Computed values

DFT-r2SCAN predicts that K2TlAlF6 in R-3 has a CBM effective mass of 1.40 m₀.

DFT-r2SCAN predicts that CaPtAuAl5 in Imm2 has an imaginary dielectric function ε_2 (interband only) at 3 eV of 17 and an imaginary dielectric function ε_2 (interband only) at 5 eV of 5.4.